According to PBEsol on HSE06 geometries, the complex formed by Li incorporated on the Mg sublattice and a vacant Mg site in MgO (charge -1, spin 1, about C2v symmetry, nucleus: Mg with 6 O at 2.03 to 2.15 Å, 2.1 Å from the atom with the most spin, mean of 2 alike) has a ²⁵Mg quadrupolar coupling constant CQ of -1.48 MHz and a Voronoi spin population of the atom of -0.003 electrons.